Simulation summary

1. Sc2ZrZnN (space group #123): DFT (r2SCAN) absorption of a small sphere in water (400 to 700 nm) 13 μm²/μm³, absorption of a small sphere in water (700 to 1350 nm) 4.3 μm²/μm³
2. Co5Pd (space group #65): DFT (r2SCAN) plasma frequency 6.74 eV, rms Fermi velocity 4.76 ×10⁵ m/s, resistivity times mean free path 6.93 ×10⁻¹⁶ Ω m², lowest plasma frequency 6.56 eV, highest plasma frequency 6.89 eV, resistivity times mean free path along best axis 6.31 ×10⁻¹⁶ Ω m²